Computed values

LAK on r2SCAN geometries predicts that an O atom (bonded to 3 Ga; 2.81 Å from the defect) at an O vacancy holding one H (charge -1; as H on metal; the missing O was bonded to 1 In and 2 Ga; nearest metals Ga at 1.8 Å, Ga at 2.0 Å, Ga at 2.8 Å, In at 3.0 Å and Zn at 3.3 Å) in a-In–Ga–Zn–O with cation ratio In:Ga:Zn = 1:3:2 (remark: such values missed their lab check; a learned potential made the glass; metals trap two of the electrons, and in HSE06 such forms are almost never as stable as charge +1; includes a lasting rearrangement of the glass) has a ¹⁷O quadrupole coupling constant (C_Q) of 4.68 MHz.
r2SCAN predicts that an In atom (bonded to 5 O; to 6 O without the defect; 2.54 Å from the defect) at an O vacancy (charge +2; the missing O was bonded to 4 In; nearest metals In at 2.3 Å, In at 2.3 Å, In at 2.5 Å, In at 2.6 Å and Ga at 3.7 Å) in a-In–Ga–Zn–O with cation ratio In:Ga:Zn = 4:1:1 (remark: such values missed their lab check, which had only other elements; a learned potential made the glass) has a ¹¹⁵In quadrupolar coupling constant C_Q of 106 MHz and an electric field gradient asymmetry parameter of 0.26.
ωB97M-V//r2SCAN+rVV10 predicts that the reaction O-H* + Hf(NMe2)4 → O-Hf(NMe2)3* + HNMe2 (Hf(NMe2)4 = tetrakis(dimethylamido)hafnium) at a full inhibitor layer of hexamethyldisilazane (bound by SiMe3(NHSiMe3) + H* → SiC3H9* + SiC3H11N; 2.5 per nm²) on a-HfO2 with an OH site density of 6.7 sites/nm² (supercell area of 1.19 nm²) (remark: not checked against measurements; a surface atom is drawn up, over an unknown barrier; one patch of a glass that a learned potential made) has a reaction energy before product desorption, relative to the separated reactants of -0.76 eV and a ΔE, separated reactants → separated products of -0.16 eV.
scalar-relativistic r2SCAN predicts that the silicon–cobalt neutral-atom pair in isolation (spin treatment: unrestricted, state: lowest found) has a number of unpaired electrons (nα − nβ) at r = 0.5 Å of 3, a number of unpaired electrons (nα − nβ) at r = 0.6 Å of 3, a number of unpaired electrons (nα − nβ) at r = 0.7 Å of 3, a number of unpaired electrons (nα − nβ) at r = 0.8 Å of 3, a number of unpaired electrons (nα − nβ) at r = 0.9 Å of 1 and a number of unpaired electrons (nα − nβ) at r = 1 Å of 1.